Pd2Ge (P31m), Sb on the Ge site (SbGe) (site 2 of 2), 1 out of 9 by r2SCAN meta-GGA => energy of substitution 0.18 eV
Y3InN2 (P63/mmc), Lu on the Y site (LuY) (3-fold site), 1 out of 18 by r2SCAN+SOC (remark: doubtful: it includes the strain energy of another functional's geometry) => energy of substitution -0.11 eV
Ca2MgAg3 (P-3m1), Hf on the Ca site (HfCa) (site 2 of 3), 1 out of 12 by HSE06 hybrid DFT => energy of substitution 0.98 eV
TiAgCuAl9 (P4mm), Sn on the Al site (SnAl) (next to 8 Al, 2 Cu and 2 Ti), 1 out of 36 by AM05 (remark: doubtful: it includes the strain energy of another functional's geometry) => energy of substitution 1.05 eV